RPBE ΔSCF on r2SCAN+rVV10 geometries run on distorted, bare (100) slab of cubic TaN, surface Ta atom (bonded to 5 N, and to Cl of the adsorbate; 0.6 Å below the adsorbate-free surface's top heavy atom; one of 2 alike) beside intact adsorbed SiH2Cl2, coverage 0.65 × 10¹⁴ cm⁻² (remark: its lab check passed, but had no case like this; the thin slab distorts; the surface is metastable, as it has a lower form; the slab is probably too thin, so it may be 0.4 eV off; at best metastable, as a reacted form is lower) finished: core-level Ta 4f7/2 binding-energy shift (relative to the substrate's own line) = -0.14 eV